Computed values

crystal & symmetry & case & functional & remark & result \\
\hline
clean (0001)-oriented α-Al$_{2}$O$_{3}$ surface & - & N atom (in C8H24N4Ta; bonded to 2 C and Ta; one of 2 alike) of reacted Ta(NMe2)5 (split into C8H24N4Ta (on Al and O) and C2H6N (on Al)), at a coverage of 0.73/nm² & HSE06 ΔSCF on r²SCAN+rVV10 geometries & not checked against measurements; other products may be lower & core-level N 1s binding-energy shift (relative to N bonded to 2 C and Ta in gaseous Ta(NMe2)5, a mean over 5 such atoms) 0.98 eV \\
Si3N4 on Si(001) & - & N atom (bonded to 1 H at 1.03 Å and 3 Si at 1.84 to 1.89 Å; 3.4 Å from the defect's centre; 1.4 Å into the amorphous Si3N4 from the interface) at interstitial H (charge +1; 0.4 Å into the amorphous Si3N4 from the interface) in a stack & PBEsol ΔSCF on HSE06 geometries & atoms' shifts narrowly missed their lab check; one small model of the interface; a bond of the stack has broken & core-level N 1s binding-energy shift (relative to the same atom without the defect) 2.06 eV; initial-state part of the N 1s shift (relative to the same atom without the defect) 1.89 eV; final-state (screening) part of the N 1s shift (relative to the same atom without the defect) 0.17 eV \\
h-BN & P63/mmc & B on N's site next to a vacancy of N, at the measured lattice, charge +1, atom: N with 3 B at 1.37 to 1.49 Å, 2.5 Å from the defect & HSE06 ΔSCF on r²SCAN geometries & such values missed their lab check & core-level N 1s binding-energy shift (relative to the perfect crystal) 1.71 eV \\
GaN & - & Cd–vacancy defect pair ($\mathrm{Cd_{Ga}}$–$\mathrm{v_{N}}$), charge 0, atom: N with 3 Ga at 1.90 to 1.91 Å and 1 Cd at 2.24 Å, 2.2 Å from the defect & r²SCAN ΔSCF & such values missed their lab check & core-level N 1s binding-energy shift (relative to the perfect crystal) -0.67 eV; initial-state part of the N 1s shift (relative to the perfect crystal) -0.56 eV; final-state (screening) part of the N 1s shift (relative to the perfect crystal) -0.11 eV \\
hydroxylated m-ZrO$_{2}$(001) slab with 7.5 bridge-bonded OH per nm² of surface & - & N atom (in C6H18N3Zr; bonded to 2 C and Zr; one of 2 alike) of the adsorbed product of the step O-H* + Zr(NMe2)4 → O-Zr(NMe2)3* + HNMe2, at a coverage of 0.93/nm² & PBEsol ΔSCF on r²SCAN+rVV10 geometries & not checked against measurements; the product may have lower forms & core-level N 1s binding-energy shift (relative to N bonded to 2 C and Zr in gaseous Zr(NMe2)4) -0.49 eV \\
HfO$_{2}$(-111) (monoclinic, clean surface) & - & N atom (in C2H6N; bonded to 2 C, and to Hf of the surface) of the adsorbed product of the step Zr(NMe2)4 → Zr(NMe2)3* + NMe2*, at a coverage of 0.76/nm² & HSE06 ΔSCF on r²SCAN+rVV10 geometries & not checked against measurements; the product may have lower forms & core-level N 1s binding-energy shift (relative to N bonded to 2 C and Zr in gaseous Zr(NMe2)4) -0.80 eV \\
SiO2 on the polar faces of Al0.25Ga0.75N & - & N atom (bonded to 1 Al at 1.83 Å and 3 Ga at 1.96 to 2.06 Å; 2.8 Å from the defect's centre; 1.2 Å into the Al0.25Ga0.75N from the interface at the metal face (0001) of Al0.25Ga0.75N) at a Ga dangling bond (backed by three N) with added F (charge 0; 0.2 Å into the Al0.25Ga0.75N from the interface at the metal face (0001) of Al0.25Ga0.75N) in a stack & HSE06 ΔSCF & atoms' shifts narrowly missed their lab check; one small model of the interface & core-level N 1s binding-energy shift (relative to the same atom without the defect) 0.41 eV \\
dehydrated a-SiO$_{2}$ (strained, exposed Si sites, 1.4 free OH nm⁻²) & - & N atom (bonded to 2 C and Ta; one of 3 alike) of intact adsorbed Ta(NMe2)5, at a coverage of 0.69/nm² & r²SCAN ΔSCF on r²SCAN+rVV10 geometries & not checked against measurements; one small patch, and a learned potential made the glass; the surface is metastable, as it has a lower form; at best metastable, as a reacted form is lower & core-level N 1s binding-energy shift (relative to N bonded to 2 C and Ta in gaseous Ta(NMe2)5, a mean over 5 such atoms) 1.49 eV; initial-state part of the N 1s shift (relative to N bonded to 2 C and Ta in gaseous Ta(NMe2)5, a mean over 5 such atoms) 2.18 eV; final-state (screening) part of the N 1s shift (relative to N bonded to 2 C and Ta in gaseous Ta(NMe2)5, a mean over 5 such atoms) -0.69 eV \\
β-Si3N4 & P63/m & Ge on Si's site next to a vacancy of N, charge +3, on the N site with 3 Si at 1.73 Å, atom: N with 1 Ge at 1.75 Å and 2 Si at 1.76 Å, 1.8 Å from the defect & PBEsol ΔSCF on r²SCAN geometries & such values missed their lab check & core-level N 1s binding-energy shift (relative to the same site in the perfect crystal) 2.09 eV; core-level N 1s binding-energy shift (relative to the mean over N's sites in the perfect crystal) 2.19 eV \\
wurtzite AlN & P63mc & Hf on Al's site next to Mg on Al's site, charge 0, atom: N with 2 Al at 1.86 Å, 1 Hf at 1.98 Å and 1 Mg at 2.07 Å, 2.0 Å from the defect & HSE06 ΔSCF on r²SCAN geometries & such values missed their lab check & core-level N 1s binding-energy shift (relative to the perfect crystal) -0.35 eV \\
SiO2 on Si3N4 & - & N atom (bonded to 1 B at 1.49 Å and 2 Si at 1.77 Å; bonded to the added B; 5.2 Å into the amorphous Si3N4 from the interface) at a Si dangling bond (backed by three N) with B in place of the Si (charge -2; 6.6 Å into the amorphous Si3N4 from the interface) in a stack & HSE06 ΔSCF & atoms' shifts narrowly missed their lab check; one small model of the interface; its carriers may lie in a trap of the stack's own & core-level N 1s binding-energy shift (relative to the same atom without the defect) -1.13 eV \\
Si$_{3}$N$_{4}$ on polar GaN surfaces & - & N atom (bonded to 2 Si at 1.73 to 1.74 Å and 1 Ga at 1.88 Å; 0.0 Å from the defect's centre; 1.1 Å into the amorphous Si3N4 from the interface at the Ga face (0001) of GaN) at an N dangling bond (backed by two Si and one Ga) (charge -1; 1.1 Å into the amorphous Si3N4 from the interface at the Ga face (0001) of GaN) in a stack & PBEsol ΔSCF on HSE06 geometries & atoms' shifts narrowly missed their lab check; one small model of the interface; includes this model's interface dipole & core-level N 1s binding-energy shift (relative to the mean line inside the GaN without the defect) -1.43 eV; initial-state part of the N 1s shift (relative to the mean line inside the GaN without the defect) -2.03 eV; final-state (screening) part of the N 1s shift (relative to the mean line inside the GaN without the defect) 0.60 eV \\
Si$_{3}$N$_{4}$ on polar Al$_{0.25}$Ga$_{0.75}$N surfaces & - & N atom (bonded to 2 Si at 1.74 to 1.75 Å and 1 Al at 1.90 Å; 0.0 Å from the defect's centre; 1.1 Å into the amorphous Si3N4 from the interface at the metal face (0001) of Al0.25Ga0.75N) at an N dangling bond (backed by two Si and one Al) (charge -1; 1.1 Å into the amorphous Si3N4 from the interface at the metal face (0001) of Al0.25Ga0.75N) in a stack & PBEsol ΔSCF on HSE06 geometries & atoms' shifts narrowly missed their lab check; one small model of the interface; includes this model's interface dipole & core-level N 1s binding-energy shift (relative to the mean line inside the Al0.25Ga0.75N without the defect) -1.04 eV; initial-state part of the N 1s shift (relative to the mean line inside the Al0.25Ga0.75N without the defect) -1.52 eV; final-state (screening) part of the N 1s shift (relative to the mean line inside the Al0.25Ga0.75N without the defect) 0.48 eV \\
adsorbate-free Si(100) with buckled Si-Si dimers in a p(2×2) arrangement & - & N atom (bonded to 2 C and Zr, and to Si of the surface; one of 2 alike) of intact adsorbed ZrCp(NMe2)3, at a coverage of 0.85/nm² & PBEsol ΔSCF on r²SCAN+rVV10 geometries & not checked against measurements; partly dissociated, with a bond stretched by over 18% & core-level N 1s binding-energy shift (relative to N bonded to 2 C and Zr in gaseous ZrCp(NMe2)3, a mean over 3 such atoms) 1.40 eV \\